First-principles data

ordered In<sub>0.5</sub>Ga<sub>0.5</sub>P [Pmmn] / r²SCAN / density of states within about 0.2 eV of the Fermi energy 0.288 states/eV per atom
SrCaCd<sub>4</sub>Bi<sub>4</sub> [P2/m] / PBE+D3(BJ) (remark: doubtful: the average over energy may be far from the value at the Fermi level itself, and can even change the other way) / density of states within about 0.2 eV of the Fermi energy 0.050 states/eV per atom
NiPd<sub>3</sub>Ge<sub>4</sub> [Pm], +2.4% biaxial strain in the (001) plane / GGA-PBEsol / density of states within about 0.2 eV of the Fermi energy 0.274 states/eV per atom / elastic strain energy 9.653 meV atom⁻¹ / mean in-plane stress σ<sub>∥</sub> (positive = tensile) 4.116 GPa
AgIn<sub>3</sub> [P6<sub>3</sub>/mmc] / GGA-PBEsol (remark: doubtful) / density of states within about 0.2 eV of the Fermi energy 0.408 states/eV per atom
CoPdTe<sub>4</sub> [P2/m], -0.8% biaxial strain in the (001) plane / GGA-PBE / density of states within about 0.2 eV of the Fermi energy 0.406 states/eV per atom
WMo<sub>2</sub> [P-3m1] / r²SCAN / density of states within about 0.2 eV of the Fermi energy 0.498 states/eV per atom / mean carrier speed at the Fermi energy 8.088 10⁵ m/s
AuCu3-type YSn<sub>3</sub> [Pm-3m] / PBEsol+SOC / density of states within about 0.2 eV of the Fermi energy 0.567 states/eV per atom
TiNbAlC [P-6m2], +1.6% biaxial strain in the (0001) plane / GGA-PBEsol / density of states within about 0.2 eV of the Fermi energy 0.368 states/eV per atom / elastic strain energy 7.520 meV atom⁻¹ / mean in-plane stress σ<sub>∥</sub> (positive = tensile) 5.362 GPa